DFT results

| Crystal | Space group | System | Method | Remark | Result |
|---|---|---|---|---|---|
| Al₄BPAs₄ | Imm2 | - | PET-MAD-S 1.6 (machine-learned potential) | - | volume 20.5 Å³/atom |
| CuRh₈ | I4/mmm | under 8 GPa pressure | PBEsol | - | volume 13.1 Å³/atom |
| PtMg₂O₄ | Cmmm | - | PBEsol | - | transverse speed of sound in a polycrystal 3.212 km/s; elastic Debye temperature 476.8 K |
| Y3In4Al2 | C2/m | - | HSE06 | doubtful | density of states within about 0.2 eV of the Fermi level 0.290 states/eV per atom |
| Ag3POSe3 | Cm | - | SevenNet-0 (machine-learned potential) | without LO-TO splitting | highest zone-center phonon 945 cm-1 |
| ZnCl₂ | Pnnm | - | PBEsol+D3 | - | calculated smallest direct gap 3.287 eV |
| Zn₈AuAg₃Ti₄ | I4/mmm | - | MACE-MPA-0 (machine-learned potential) | - | volume 16.2 Å³/atom |
| PbWO₄ | P2₁3 | cell parameters taken from WSnO₄ | PBEsol | - | electron effective mass 2.96 m_e |